Simulation summary

Q: What does HSE06-D3(BJ)//r2SCAN+rVV10 give for the reaction O-H* + O-SiHMe(OEt)* → (O)2SiHMe* + EtOH (later ligand exchange; following O-H* + SiHMe(OEt)2 → O-SiHMe(OEt)* + EtOH; the grafted Si is bonded to one O of the surface) on SiO2 (amorphous, OH coverage 4.1 nm⁻²) (computational cell spanning 1.45 nm^2) (remark: one patch of a glass that a learned potential made; the reference surface relaxed to a lower form)?
A: The calculated electronic gap of the thin slab model with its surface states prior to the reaction step is 7.27 eV, the vacuum-referenced highest occupied level of the unreacted slab is -8.64 eV, the position of the initial slab's lowest empty electronic state relative to E_vac is -1.37 eV, the calculated HOMO–LUMO gap of the thin slab at the TS (including surface states) is 6.63 eV, the calculated electronic gap of the thin slab model with its surface states following the reaction and release of any volatile product is 7.28 eV and the vacuum-aligned highest occupied eigenvalue of the slab in the final state without any gas-phase product is -8.87 eV.

Q: What does TASK on r2SCAN+rVV10 geometries give for a wurtzite Al0.67Sc0.33N(0001) thin-film capacitor with its top and bottom Mo(110) electrodes shorted together (8 cation planes thick, ordered alloy with zigzag chains of the rarer cation, at +2% biaxial strain, bcc Mo strained to fit the film, abrupt single-domain model) (remark: not checked against measurements; the electrode is strained by up to 5.7%)?
A: The out-of-plane electric field in the film (negative when opposite to the polarization) is 1.6 MV/cm.

Task: estimate the HSE06 ΔSCF on r2SCAN+rVV10 geometries result for a Hf atom (bonded to 4 Cl and H) of intact adsorbed HfCl4 on germanium (100) surface in the 2×1 reconstruction with one hydrogen atom bonded to each dimer atom (surface coverage 0.78 nm⁻²) (remark: its lab check passed, but had no case like this; its calibration, in a metal, may not carry over; less sure, as electrons probably drifted into a level that the hole pulls down; less sure for a transition metal in a compound).
Answer: binding energy Eb of the hafnium 4f7/2 level with respect to the vacuum level of the surface without adsorbates (calibrated to one measured line) 22.30 eV

Q: What does rev-vdW-DF2 give for an ordered monolayer of the phosphonic acid C18H39O3P (R-PO(OH)2 → RPO3* + H2, R = octadecyl) on bare Al(111) (4.15 molecules per nm², 2 per cell) (remark: this kind of calculation missed its lab check; such tilts were far too large)?
A: The mean θ_tilt (tail axis to surface normal) is 43.5 °.

Task: estimate the HSE06 on r2SCAN+rVV10 geometries result for zinc blende AlN co-doped with 4.17% Ga and 4.17% La on the cation sites (zero external stress, random alloy modelled by one Al44Ga2La2N48 SQS) (remark: not checked against measurements).
Answer: valence band offset relative to the wurtzite phase (anion-aligned) 0.02 eV and LUMO level relative to the wurtzite phase's LUMO, aligned at the anions -0.63 eV

Task: estimate the HISS result for Mg-site Co in MgO (net spin moment: 1 μB for charge +2, 0 μB for charge +1) (remark: the spin is unsure; this method missed its lab check).
Answer: (2+/+) defect level above the top of the valence band 0.66 eV and (2+/+) defect level below the bottom of the conduction band 7.16 eV

Task: estimate the PBEsol result for La-doped polar orthorhombic Hf0.25Zr0.75O2 (Pca2₁) with La on 12.5% of cation sites and charge-compensating vacancies on 3.12% of O sites (zero external stress, random alloy modelled by one Zr21Hf7La4O62 SQS) (remark: the polar phase is strongly distorted).
Answer: average clamped static dielectric constant 30.1, κ along the long axis a (static, fixed strain) 25.0, static dielectric tensor component ε22 at constant strain 31.6 and ε33^S (static, polar axis c) 33.7

Q: What does RPBE give for diffusion of the pair of substitutional B and a vacancy on Si sites along the (011) twin boundary in C54 TiSi2 (with a the shortest axis and c the longest) (remark: not checked against measurements)?
A: The migration barrier along [100] is 1.18 eV, the migration barrier along [01-1] is 0.83 eV, the excess migration barrier over bulk for the easiest direction is -0.04 eV and the migration barrier in the easiest direction minus the bulk's, plus the segregation energy is -0.50 eV.

Q: What does r2SCAN ΔSCF on r2SCAN+rVV10 geometries give for a Cl atom (bonded to Cl, and to Al of the surface) of intact adsorbed Cl2 on Al2O3 (amorphous, 7.2 surface F per nm²) (surface coverage 0.90 nm⁻²) (remark: its lab check passed, but had no case like this; one small patch, and a learned potential made the glass; the surface is metastable, as it has a lower form; less sure, as electrons probably drifted into a level that the hole pulls down)?
A: The binding energy Eb of the chlorine 2p3/2 level with respect to the vacuum level of the surface without adsorbates (calibrated to one measured line) is 207.86 eV.

Q: What does r2SCAN on r2SCAN+rVV10 geometries give for one Kr atom in non-crystalline Y2Si2O7 (lowest-energy interstitial site of one cell, centre 2.44 Å from the nearest pristine host atom, shortest contact with the host Kr···O 2.82 Å) (remark: not checked against measurements; a learned potential made the glass; bonds of the glass change)?
A: The solution energy E_sol (gas-phase reference, negative = bound) is 1.25 eV.

Q: What does HSE06 give for the complex formed by a vacancy on the Ga sublattice and Ga-site Mg in monoclinic Ga2O3 (at Ga sites with 4 O neighbors (average 1.84 Å) and 6 O neighbors (average 2.00 Å), spin moment 2 μB in the -2 charge state and 1 μB in the -3 charge state, with the -3 charge state in a metastable structure) (remark: the pair isn't bound at some charges; the host also self-traps holes; its two charges lie on unlike sites; such values missed their lab check)?
A: The spectral width of the emission at T = 0 K (h⁺ capture, initial q = -3) is 0.55 eV.

Task: estimate the LAK on r2SCAN geometries result for an O atom (bonded to 1 In and 2 Ga; 3.71 Å from the defect) at interstitial H (charge +1; as a hydroxyl; nearest metals Ga at 2.5 Å, In at 2.6 Å, In at 2.9 Å, Ga at 3.1 Å and Ga at 3.2 Å) in amorphous indium-gallium oxide (1:1 In:Ga) (remark: such values missed their lab check; a learned potential made the glass).
Answer: C_Q (e²qQ/h) of ¹⁷O 5.01 MHz

Q: What does r2SCAN+rVV10//rev-vdW-DF2 give for the reaction Ni(dmap)2* → Ni(CH3N(CH3)CH2C(CH3)O)(dmap)* + H* on Al/Ni-terminated NiAl(110) precovered with 11.0 H per nm² (1.64 nm² cell, dmap: 1-dimethylamino-2-propoxide) (remark: the same calculation in rev-vdW-DF2 missed its lab check on clean surfaces' barriers; the saddle has no imaginary mode on a rigid slab)?
A: The activation barrier relative to the adsorbed reactant is 1.88 eV and the transition-state energy relative to that on the clean surface, both referenced to the gas phase is 0.78 eV.

Task: estimate the r2SCAN result for Si diffusion along the coincidence interface of Cu(111) with Si-terminated 3C-SiC(111) (domain-matched at 13:9 surface unit cells, 13.9° twist, SiC carrying strains of -1.4% and -1.4%) (remark: this method missed its lab check; an idealized interface; may depend on the cell's width).
Answer: migration energy of the Si interstitial or interstitialcy along [-101] 0.94 eV and migration energy of the Si interstitial or interstitialcy along [1-21] 0.94 eV

Q: What does ωB97X-D3(BJ) give for the product complex (PC) for the abstraction MoF5(g) + SiCl3(g) → MoF4(g) + SiCl3F(g) (multiplicity = 3)?
A: The Mo-F bond length (bond that breaks during the reaction) is 2.35 Å, the Mayer bond order of the Mo–F bond broken in the reaction is 0.14, the d(Si–F) for the bond formed by the reaction is 1.62 Å and the Mayer bond order for the silicon–fluorine bond established in the course of the reaction is 0.95.

Task: estimate the r2SCAN+rVV10 result for a free-standing HfO2 slab (parent phase: antipolar orthorhombic Pbca, orientation: (210), cation layers: 8) (reference cell for hkl: 10.0 × 5.2 × 5.0 Å, adsorbate loading per face: 6 H2O per 73 Å²) (remark: not checked against measurements).
Answer: longitudinal surface stress along the 5.04 Å edge of the surface cell (negative if compressive) -0.47 N/m, surface stress component perpendicular to the 5.04 Å axis (positive in tension) -0.05 N/m and abs. shear surface stress (along the 5.04 Å cell axis) 0.00 N/m

Task: estimate the rev-vdW-DF2 result for cyclo-CCCH2CH2CCCHCH_ads at the Ir(100) surface.
Answer: minimum adsorbate–surface C–Ir distance 2.08 Å and maximum C-C bond length within the adsorbate 1.59 Å

Q: What does LAK on r2SCAN geometries give for S-doped β-Ga2O3 (C2/m, 1.11% of O sites substituted, 6.3×10²⁰ cm⁻³) (periodic array of neutral dopants, site next to 3 Ga (1 tetrahedral), undoped r2SCAN lattice, no SOC) (remark: not checked against measurements)?
A: The electron–dopant scattering potential (rms matrix element × cell volume) for states 0.56 Å⁻¹ apart and 0.92 eV from the band edge is 4 eV Å³.

Q: What does ωB97X-D3(BJ) give for the product complex for the gas-phase ligand-exchange reaction SnHCl + AlH3 → SnH2 + AlH2Cl (spin multiplicity 1)?
A: The S − ΣS(free reactants) at 298 K, 1 bar is -147.9 J/(mol K), the Sn–Al bond length (additional bond between the reactants) is 2.80 Å, the Mayer bond order of the additional Sn–Al bond between the two reactants is 0.42, the Sn–H bond length (additional bond between the reactants) is 1.95 Å, the Mayer bond order of the additional Sn–H bond between the two reactants is 0.44 and the Hirshfeld charge of the first reactant fragment is -0.05 e.

Task: estimate the PBEsol on HSE06 geometries result for the complex formed by O-site N and O-site N in InGaZnO4 [P2/m, No. 10] (Ga and Zn ordered in rows, charge -1, spin 1/2, on the O site with 2 Ga and 2 Zn at a mean 2.03 Å and the O site with 2 Ga and 2 Zn at a mean 2.03 Å, about C1 symmetry, nucleus: O with 1 Ga at 1.84 Å and 2 Zn at 1.92 to 2.02 Å, 2.83 Å from the atom with the most spin) (remark: the sign means little, as η is near 1).
Answer: eQV_zz/h at the ¹⁷O nucleus 3.96 MHz

Task: estimate the HISS result for a Ga dangling bond (backed by three N) with added SH near the interface of Al2SiO5 on GaN(0001) (distance from interface 1 0.8 Å, within GaN, (0001) Ga-face in contact with Al2SiO5) (remark: one site in one model; the site was built around H, so may be tight; a lower structure may be missing; the passivant also bonds to other atoms; includes a wider rearrangement of the stack; its depth differs with its charge; not checked against measurements).
Answer: passivation reaction energy (negative if exothermic) exchanging atoms with orthorhombic S8 and H2 molecules (Fermi level at mid-gap of GaN) 0.95 eV and passivation energy ΔE_pass with H2S as precursor and 1/2 H2 as by-product (negative = exothermic), EF at midgap of GaN 1.45 eV

Task: estimate the HSE06 result for a near-interface N vacancy complexed with 2 F atoms at Si2N2O/Si(001) (0.2 angstroms inside the silicon from interface 1) (remark: one site in one model).
Answer: total spin moment in charge state +1 0.00 μ_B

Q: What does rev-vdW-DF2//r2SCAN+rVV10 give for the etch step (*Si)3CH + HF(g) → (*Si)3CF + H2(g) (HF replacing H) on hydrogen-terminated 4H-SiC(000-1) with one C-H bond per top-layer C atom (lateral cell size: 0.98 nm²) (remark: not checked against measurements; on the hexagonally stacked one of this polytype's two terraces)?
A: The adsorption energy E_ads before reaction (negative = exothermic) is -0.16 eV, the energy of the separated products relative to the separated reactants is 1.25 eV, the reaction energy before product desorption (relative to isolated reactants) is 1.19 eV and the desorption energy E_des of the volatile product is 0.06 eV.

Task: estimate the HSE06 ΔSCF result for an O atom (bonded to 3 Al at 1.79 to 1.87 Å; 2.1 Å from the defect's centre; 2.0 Å into the amorphous Al2O3 from the interface) at an O vacancy with added 2 H (charge +2; 1.2 Å into the amorphous Al2O3 from the interface) in a stack of a-Al2O3 on a-InGaZn4O7 (remark: atoms' shifts narrowly missed their lab check; one small model of the interface; includes a wider rearrangement of the stack).
Answer: ΔEB(O 1s) referenced to the average line position inside the a-Al2O3 layer without the defect 0.40 eV